Calculated properties

## otherwise Cl-saturated Ge(001)(2×1), reaction Br* + H* → HBr(g) (recombinative desorption) at the two atoms of one dimer (Ge-Br and Ge-H), cell cross-section 2.56 nm² parallel to the surface
r2SCAN+rVV10 results
d(Br–H) at the TS (bond formed): 1.50 Å
R(Ge-H) in the transition-state geometry, bond broken: 2.31 Å
R(Ge-Br) in the transition-state geometry, bond broken: 2.66 Å
minimum possible magnitude of the imaginary frequency at the saddle point: 75 cm-1